With HISS, we obtain for the (010) surface of K2SrCd2O4 [C2/m] (5.6 Å film) an electron affinity of 1.75 eV.
With PBEsol, we obtain for the (11-20) surface of NaCd4As3 [R-3m] (4.4 Å film) an electron affinity of 3.91 eV.